DFT results

dissociative electron attachment to gas-phase MoOBr yielding Br⁻ and MoO by ωB97M-V//ωB97X-D3(BJ) (remark: not checked against measurements) -> 0 K thermochemical limit for the reaction 0.80 eV
gas-phase protolysis Ir(acac)(CO)2 + HCl → IrCl(CO)2 + Hacac, Hacac: acetylacetone (enol), acac: acetylacetonate by transition-state theory with Eckart tunneling on ωB97M-V//ωB97X-D3(BJ) (remark: this method missed its lab check on rates) -> log10 of the bimolecular rate constant in cm³/(molecule·s) at 100 °C (high-pressure limit) -23.0, log10 of the bimolecular rate constant in cm³/(molecule·s) at 200 °C (high-pressure limit) -20.9, log10 of the bimolecular rate constant in cm³/(molecule·s) at 300 °C (high-pressure limit) -19.5, log10 of the bimolecular rate constant in cm³/(molecule·s) at 400 °C (high-pressure limit) -18.5
N_O in amorphous In-Ga-Zn-O (In:Ga:Zn = 1:1:2), O site, originally CN = 3 with r(O–Ga) = 1.84, 1.88 Å and r(O–Zn) = 1.97 Å, EC − EF = 0, w.r.t. ½N2 and ½O2 by r²SCAN (remark: a learned potential made the glass; not checked against measurements, and a related check on crystals missed; one site in one model) -> E^f (q = -1) 3.95 eV
gas-phase dissociative electron attachment e⁻ + BCl2(Me-amd) → BCl(Me-amd)⁻ + Cl, Me-amd: N,N'-dimethylacetamidinato by ωB97M-V//ωB97X-D3(BJ) (remark: not checked against measurements) -> 0 K thermochemical limit for the reaction 3.99 eV